First-principles data

| compound | symmetry | method | volume per atom [Å³/atom] |
|---|---|---|---|
| MgHg2S3 | Cc, monoclinic | HSE06 hybrid DFT | 25 |
| GePS | C2/m | r2SCAN+rVV10 | 22 |